DFT results

[r²SCAN+rVV10] ordered PbSb0.25P0.75 (space group P-3): calculated band gap = 0.59 eV
[r²SCAN+rVV10] HfSnSe3 (space group Pnma): shear modulus μ = 18 GPa, Young's modulus = 44 GPa
[DFT (r2SCAN)] RbPd2P2 (space group C2/c): charge-current spin polarization P_j (majority spin positive) = 0.00 %, lowest plasma frequency ω_p along any direction = 0.24 eV, maximum plasma frequency over all directions = 4.60 eV, ρλ figure of merit = 28.5 10⁻¹⁶ Ω m², resistivity × electron MFP, best axis = 15.5 10⁻¹⁶ Ω m², Fermi velocity (RMS average) = 5.95 10⁵ m/s
[hybrid DFT (HSE06)] Na2In2Bi2Sb5As (space group P21/m): calculated direct gap E_g^dir = 0.76 eV